According to PBEsol, Mn-doped polar orthorhombic ZrO$_{2}$ (Pca2₁) with Mn on 9.38% of cation sites and charge-compensating vacancies on 4.69% of O sites (zero external stress, random alloy modelled by one Zr$_{29}$Mn$_{3}$O$_{61}$ SQS) (remark: not checked against measurements; a more distorted form of the stress-free polar phase is lower) has an arithmetic mean of the Voigt and Reuss bulk moduli of 180 GPa and a Hill-averaged shear modulus of 79 GPa.

According to HSE06, polar orthorhombic (Pca21) ZrO2 with Co on 6.25% of the cation sites and compensating vacancies on 3.12% of the O sites (stress-free, one quasi-random Zr30Co2O62 cell) (remark: not checked against measurements) has an arithmetic mean of the Voigt and Reuss bulk moduli of 190 GPa and a Hill-averaged shear modulus of 93 GPa.

At the r2SCAN+rVV10 level, polar orthorhombic (Pca21) Hf0.5Zr0.5O2 with Sm on 12.5% of the cation sites and compensating vacancies on 3.12% of the O sites (stress-free, one quasi-random Hf14Zr14Sm4O62 cell) (remark: not checked against measurements; the polar phase is strongly distorted) shows an arithmetic mean of the Voigt and Reuss bulk moduli of 207 GPa and a Hill-averaged shear modulus of 90 GPa.

At the r2SCAN+rVV10 level, Mg-doped m-ZrO$_{2}$ (P21/c), 6.25 cat% Mg, with 3.12% compensating O vacancies (zero external stress, random alloy modelled by one Zr$_{30}$Mg$_{2}$O$_{62}$ SQS) (remark: not checked against measurements) shows an arithmetic mean of the Voigt and Reuss bulk moduli of 198 GPa and a Hill-averaged shear modulus of 89 GPa.